When AlCdBa (I4/mmm, tetragonal) is calculated with r2SCAN+SOC, the volume is 31.4 Å³ per atom.
We ran PET-OMAD-S (machine-learned potential) on In2SSe2 (Imm2) and found that its formation energy is -0.49 eV per atom.